N on O's site with added H near the interface of amorphous Al2O3 on ZnO(11-20), 2.3 Å into the ZnO from interface 1; HISS (remark: one site in one model; not checked against measurements); passivation reaction energy (negative if exothermic) exchanging atoms with H2 molecules (Fermi level at mid-gap of ZnO): -1.69 eV
oxygen-vacancy–hydrogen complex near the interface of an amorphous La2O3 film on amorphous HfO2, 0.5 Å into the amorphous HfO2 from interface 1; HISS (remark: one site in one model; a lower structure may be missing; the passivant doesn't stay bonded at the defect; includes a wider rearrangement of the stack; not checked against measurements); passivation reaction energy (negative if exothermic) exchanging atoms with H2 molecules (Fermi level at mid-gap of amorphous La2O3): -0.99 eV
N on O's site with added H near the interface of amorphous Al2O3 on amorphous InGaZn4O7, 2.2 Å into the amorphous InGaZn4O7 from interface 1; HISS (remark: one site in one model; includes a wider rearrangement of the stack; the passivant doesn't stay bonded at the defect; its depth differs with its charge; not checked against measurements); passivation reaction energy (negative if exothermic) exchanging atoms with H2 molecules (Fermi level at mid-gap of amorphous InGaZn4O7): -1.52 eV
a regular Si-Si bond with added 2 H near the interface of SiO2 on Si0.5Ge0.5(001) strained to Si, 1.6 Å into the Si0.5Ge0.5 from interface 1; hybrid DFT (HSE06) (remark: one site in one model; includes a wider rearrangement of the stack; its depth differs with its charge; not checked against measurements); passivation reaction energy (negative if exothermic) exchanging atoms with H2 molecules (Fermi level at mid-gap of Si0.5Ge0.5): 0.19 eV
N_O with added H near the a-HfO2/a-InGa3Zn2O8 interface, 0.6 Å into the amorphous InGa3Zn2O8 from interface 1; DFT (r2SCAN) (remark: one site in one model; includes a wider rearrangement of the stack; an unsure charge correction; the passivant doesn't stay bonded at the defect; not checked against measurements); passivation reaction energy (negative if exothermic) exchanging atoms with H2 molecules (Fermi level at mid-gap of amorphous InGa3Zn2O8): -2.27 eV
B on Si's site with added H near the interface of pseudomorphic Si0.75Ge0.25 on Si(001), 3.4 Å into the Si0.75Ge0.25 from interface 1; HISS (remark: one site in one model; not checked against measurements); passivation reaction energy (negative if exothermic) exchanging atoms with H2 molecules (Fermi level at mid-gap of Si0.75Ge0.25): 0.56 eV
an O vacancy with added 2 H near the interface of SiO2 on Si(001) (model 3), 5.6 Å into the amorphous SiO2 from interface 1; hybrid DFT (HSE06) (remark: one site in one model; includes a wider rearrangement of the stack; not checked against measurements); passivation reaction energy (negative if exothermic) exchanging atoms with H2 molecules (Fermi level at mid-gap of Si): -1.30 eV
V_O + H near the interface of amorphous Al2O3 on beta-Ga2O3(-201), 1.4 Å into the amorphous Al2O3 from interface 1; HISS (remark: one site in one model; a lower structure may be missing; the passivant doesn't stay bonded at the defect; its depth differs with its charge; not checked against measurements); passivation reaction energy (negative if exothermic) exchanging atoms with H2 molecules (Fermi level at mid-gap of β-Ga2O3): -1.94 eV
nitrogen-vacancy–hydrogen complex near the interface of SiO2-capped polar GaN, 3.9 Å into the GaN from interface 1, the Ga face, (0001), of GaN against SiO2; hybrid DFT (HSE06) (remark: one site in one model; the passivant doesn't stay bonded at the defect; not checked against measurements); passivation reaction energy (negative if exothermic) exchanging atoms with H2 molecules (Fermi level at mid-gap of GaN): 0.09 eV
V_O–H pair near the Al2O3/In0.5Ga0.5As(001) heterointerface, cation-terminated substrate, 0.1 Å into the In0.5Ga0.5As from interface 1, the upper cation-terminated (001) face of In0.5Ga0.5As against Al2O3; DFT (r2SCAN) (remark: one site in one model; the passivant doesn't stay bonded at the defect; not checked against measurements); passivation reaction energy (negative if exothermic) exchanging atoms with H2 molecules (Fermi level at mid-gap of In0.5Ga0.5As): -0.02 eV
V_S–H complex near the a-SiO2/1L-MoS2 interface, 1.5 Å into the monolayer MoS2 from interface 1; r2SCAN+rVV10 (remark: one site in one model; not checked against measurements); passivation reaction energy (negative if exothermic) exchanging atoms with H2 molecules (Fermi level at mid-gap of monolayer MoS2): -0.37 eV
regular Ge-Ge bond with an additional H atom near the interface of GeO2 on Ge(001) after nitridation of the GeO2, 1.1 Å into the Ge from interface 2; HISS (remark: one site in one model; the passivant doesn't stay bonded at the defect; not checked against measurements); passivation reaction energy (negative if exothermic) exchanging atoms with H2 molecules (Fermi level at mid-gap of Ge): 0.09 eV